Crystal	System	Method	Remark	Nuclear quadrupole coupling constant C_Q of ¹⁷O [MHz]
amorphous InGaZnO4 of low density (5.53 g/cm³)	O atom (bonded to 2 In, 1 Ga and 1 Zn; 3.31 Å from the defect) at an O vacancy (charge +2; the missing O was bonded to 1 In, 1 Ga and 2 Zn; nearest metals Ga at 2.4 Å, In at 2.5 Å, Zn at 2.5 Å, Zn at 2.8 Å and Ga at 3.2 Å)	LAK on r2SCAN geometries	such values missed their lab check; a learned potential made the glass	2.64